Simulation summary

Within r2SCAN+rVV10, the short-circuited IrO₂(100)/Pca2_1-Hf₀.₅Zr₀.₅O₂(001)/IrO₂(100) heterostructure with each electrode terminated by its O plane (8 cation planes thick, ordered alloy, rutile IrO2 strained to fit the film, abrupt single-domain model, polarization counted from cubic fluorite, with 1/2 O removed for each outermost cation at its top interface, polarized away from the top interface, at the interface that the polarization points away from) (remark: not checked against measurements; the film reconstructed here) is found to have an interfacial Hf–O contact density (Hf in the film, O in the electrode) of 5.0 per nm², a minimum Hf(film)–O(electrode) interatomic distance d_min of 2.10 Å, an average Hf(film)–O(electrode) contact distance of 2.13 Å, an interfacial Hf–Ir contact density (Hf in the film, Ir in the electrode) of 7.6 per nm², a minimum Hf(film)–Ir(electrode) interatomic distance d_min of 2.76 Å and an average Hf(film)–Ir(electrode) contact distance of 3.29 Å.